DFT results

Cu2HgSnS2Te2 (C2) by PBEsol => heat of formation -0.22 eV per atom
Ge₂SiN₄ (I4̄2d, no. 122), +2% uniaxial strain along [001] by HSE06 => strong-absorption onset (α = 10 μm⁻¹) 5.938 eV, 589 nm reflectivity 12.88 %, n(589 nm) 2.120, Im(ñ) at 589 nm 0.000, n(193 nm) 2.657, Im(ñ) at 193 nm 0.264
C₆F₈O₄ (P1̄, no. 2), -3% uniaxial strain along [100] by HSE06+D3 => volume 12.2 Å³ per atom
NS (P2₁/c, no. 14) by GW (G0W0 from HSE06) => calculated bandgap energy 4.75 eV
NaSbTe₂ (Amm2, no. 38), P1 order with 50% unlike pairs by PBEsol (remark: doubtful: the gap is so narrow that the bands may be inverted) => hole effective mass mh* harmonically averaged over directions 0.551 m₀
NaLi2MoO4 (I-42m) by PBEsol+DMFT => highest long-lived on-site d-electron moment in the paramagnetic (PM) phase 0.820 μ_B, instantaneous d-shell moment (maximum over sites) 1.632 μ_B
Ti₃Co₄Cu (R3̄m, no. 166) by EAM (force field) => lowest zone-center optical phonon frequency (negative if imaginary) 95.80 1/cm
Ti₃Pt₄Bi₄ (I4̄2m, no. 121) by r²SCAN => calculated minimum direct energy gap 1.064 eV
Sr₃V₂O₈ (R3̄m, no. 166), -1.5% biaxial strain in the (0001) plane by LDA (remark: doubtful) => hole effective mass mh* harmonically averaged over directions 1.971 m₀
monoclinic Ba₂BiTaO₆, +0.75% uniaxial strain along [001] by TASK => median energy of optical transitions 8.242 eV
InSnSb (F4̄3m, no. 216) by PET-OMAD-S (machine-learned potential) (remark: without LO-TO splitting) => top zone-centre optical mode 106 1/cm
CsRb₂CdF₅ (Immm, no. 71) by r²SCAN => strong-absorption onset (α = 10 μm⁻¹) 6.659 eV, 589 nm reflectivity 4.050 %, n(589 nm) 1.504, Im(ñ) at 589 nm 0.000, n(193 nm) 1.732, Im(ñ) at 193 nm 0.109
CaPdPO6 (P312), -1.2% biaxial strain in the (0001) plane by r2SCAN+rVV10 => volume 11.2 Å³ per atom
Sc₅RhPd₄ (P4/mmm, no. 123) by OFR2 (remark: doubtful: it includes the strain energy of another functional's geometry) => heat of formation -0.90 eV per atom
LaNiRuIn₂ (P4/nmm, no. 129) by PET-OMat-S (machine-learned potential) => volume 21.8 Å³ per atom
Al₇N₂P₃As₂ (R3m, no. 160) by PET-OMAD-S (machine-learned potential) => heat of formation -0.50 eV per atom
C₆I₆ (P2₁/c, no. 14) by rVV10 => hole effective mass mh* harmonically averaged over directions 1.342 m₀
CoNi₄ (I4/m, no. 87) by PBEsol => heat of formation 0.00 eV per atom
Cs₂UI₆ (Fm3̄m, no. 225) by PBEsol => volume 45.0 Å³ per atom
Co₄Pd (I4/mmm, no. 139) by MEAM (force field) => lowest zone-center optical phonon frequency (negative if imaginary) 113.9 1/cm
BeZn₆Se₇ (R3m, no. 160) by PBEsol => CBM effective mass 0.11 m₀
C₁₂H₁₈Cd₂Cl₄N₆Te₂ (P1̄, no. 2) by HSE06+D3 (remark: doubtful) => hole effective mass mh* harmonically averaged over directions 1.492 m₀
CuGaO2 (Pm) by PBEsol (remark: doubtful: the average over energy may be far from the value at the Fermi level itself, and can even change the other way) => DOS near EF (about ±0.4 eV) 0.308 states/eV per atom
CuFeS₂ (I4̄, no. 82), +4.5% uniaxial strain along [001], other dimensions held by SevenNet-0 (machine-learned potential) => E_strain 6.869 meV atom⁻¹, σ (uniaxial, tension positive) 2.798 GPa
RbHSe (P21/m) by r²SCAN => bulk modulus 12 GPa
GaSb₄P₂As₃ (R3m, no. 160) by vdW-DF2 => DOS near EF (about ±0.2 eV) 0.136 states/eV per atom
CuIn5S4Se4 (P-42m) by SevenNet-0 (machine-learned potential) => C44 18.45 GPa, Poisson's ratio (Hill) 0.294, longitudinal acoustic velocity (polycrystalline average) 3.236 km s⁻¹, polycrystalline shear wave velocity 1.749 km s⁻¹, θD from elastic constants 192.8 K
LaTaN₂O (Fmmm, no. 69), started as Fmmm by HLE17 => strong-absorption onset (α = 10 μm⁻¹) 1.478 eV, 589 nm reflectivity 37.92 %, n(589 nm) 3.630, Im(ñ) at 589 nm 1.398, n(193 nm) 2.289, Im(ñ) at 193 nm 0.928
CaPd₄In₂Sn (R3̄m, no. 166) by PBEsol => lowest zone-center optical phonon frequency (negative if imaginary) 36.24 1/cm
LaHgPb (P6₃mc, no. 186) by OFR2 => volume 28.1 Å³ per atom
ZrMo5 (Cmmm) by PET-OMat-S (machine-learned potential) => volume 16.6 Å³ per atom
Co₃Sb (Pm3̄m, no. 221) by PBEsol => volume 12.1 Å³ per atom